Formula & System & Functional & Remark & ¹⁷O quadrupolar coupling constant C_Q [MHz] \\
\hline
amorphous InGaZnO$_{4}$ cooled from the melt at 3 K/ps & O atom (bonded to 4 In and 1 Zn; 2.58 Å from the defect) at an O vacancy (charge 0; the missing O was bonded to 2 In and 1 Ga; nearest metals Ga at 1.5 Å, In at 1.8 Å, In at 2.4 Å, Zn at 3.2 Å and Zn at 3.2 Å) & LAK on r²SCAN geometries & such values missed their lab check; a learned potential made the glass & -1.06 \\